DFT results

| formula | space group | case | method | remark | result |
|---|---|---|---|---|---|
| Y4RuCu3(110) | P4/mmm | film thickness 9.6 Å | PBEsol | - | E_surf 1.3 J m-2 |
| Ca2Mn2O2SSe | P1 | neutral Va_{Se}, calculated in a cell of 32 atoms | r2SCAN+rVV10 | - | total magnetic moment per cell 0.000 μB; maximum local spin moment 4.040 μB |
| LaScAgGa | F-43m | neutral Sc_{La}, calculated in a cell of 32 atoms | r2SCAN+SOC | - | average DOS within approximately ±0.4 eV of the Fermi level 0.766 states/eV per atom |
| LaPdP(11-20) | P63/mmc | film thickness 4.2 Å | HISS | - | ionization energy 4.0 eV |
| ZrRhZnIn | F-43m | neutral Zn_{In}, calculated in a cell of 32 atoms | r2SCAN+SOC | - | average DOS within approximately ±0.4 eV of the Fermi level 0.440 states/eV per atom |
| SrI2(010) | Pbca | film thickness 7.6 Å | r²SCAN | - | E_surf 0.2 J m-2 |
| Zr3C2S | P63/mmc | - | AM05 | - | average DOS within approximately ±0.4 eV of the Fermi level 0.212 states/eV per atom |
| TaCu5 | P4/mmm | (110) surface, 5.7 Å film | PBEsol | - | workfunction 4.5 eV |
| ZrRhGa | P-62m | (10-10) surface, 18.7 Å film | HSE12s | - | workfunction 4.0 eV |
| Sr3Ga4 | Immm | - | PET-OMat-S (machine-learned potential) | - | atomic volume 29 Å^3/atom |
| HfAuAg | - | (110)-oriented film, around 8 angstroms thick, outermost silver swapped out for copper | HSE06 | - | average DOS within approximately ±0.2 eV of the Fermi level 0.396 states/eV per atom |
| wurtzite BP | - | Sn_{B}, on 1 of 36 sublattice sites | GFN1-xTB (tight binding) | - | theoretical HOMO-LUMO energy gap ΔE_HL 0.000 eV |
| SiSe2 | P21/c | Re_{Si} (site 2 of 2), on 1 of 8 sublattice sites | r2SCAN+rVV10 | doubtful: it includes the strain energy of another functional's geometry | substitution energy 2.7 eV |
| Pd2AuAgSn4(11-20) | P-3m1 | film thickness 10.4 Å | HSE06 | - | theoretical VBM–CBM gap 0.0 eV |
| YNiZn3(010) | P21/m | film thickness 4.0 Å | HSE12s | - | theoretical VBM–CBM gap 0.0 eV |
| MgHf2Pd9 | P4/mmm | Zn substituting for Pd (site 2 of 4), 1 in 18 | TM | - | average DOS within approximately ±0.4 eV of the Fermi level 0.310 states/eV per atom |
| PtSSe | P-3m1 | sheet, 4 layers | HSE06+D3(BJ) | doubtful: this k-mesh is coarse for a metal | ionization energy 4.6 eV |
| LaNiO6I(11-20) | P312 | film thickness 10.4 Å | HSE06 | - | magnetization M 0.1 μB per atom |
| Sc3CoAu2 | P4/mmm | neutral Sc_{Co}, calculated in a cell of 24 atoms | BEEF-vdW | - | average DOS within approximately ±0.4 eV of the Fermi level 0.880 states/eV per atom; total magnetic moment per cell 0.003 μB; maximum local spin moment 0.002 μB |
| Rb2ZrBr6 | Fm-3m | (111) surface, 6.1 Å film | evGW0@r2SCAN | - | theoretical direct gap E_g,dir 6.784 eV |
| Cu3AsS4 | Pmn21 | Br substituting for S (site 2 of 3), 1 in 16 | r²SCAN | - | substitution energy 0.2 eV |
| Hf3Zr5N8 | R-3m | - | HSE06 | - | average DOS within approximately ±0.4 eV of the Fermi level 0.278 states/eV per atom |
| MgGeSbAs | I212121 | - | mBEEF | doubtful: it includes the strain energy of another functional's geometry | formation energy per atom -0.2 eV/atom |
| W3P2N | P-62c | - | SevenNet-l3i5 (machine-learned potential) | - | elastic Debye temperature θ_D 461.1 K |